When a neutral Rh vacancy in Y2RhPt5 in Pbam (32-atom cell, from the pure elements) is calculated with r²SCAN, the defect formation enthalpy ΔHf is 0.80 eV.